Simulation summary

Task: estimate the rev-vdW-DF2 result for POF3(ads) → PF3(ads) + O(ads) on the Ir(111) surface.
Answer: d(O–P) at the transition state for the bond being cleaved 2.11 Å, imaginary frequency of the transition state (magnitude, rigid slab) 162 1/cm, net charge on the adsorbate at the saddle point (Bader partitioning) -0.59 e and ΔZPE‡ (forward) -0.02 eV